monoclinic Be3Zn3SiGe5As12 (C2, no. 5) by GGA-PBEsol -> electron effective mass m* 0.18 m_0
trigonal Ba3Ru2BiO9 (P-3m1, no. 164), N at the O position (N_{O}) (next to 1 Ru), 1/18 substitution by HSE (remark: doubtful: the cells may differ in a second way, such as a distortion that only some of them made, so their differences needn't come from the stated change) -> substitution energy 2.38 eV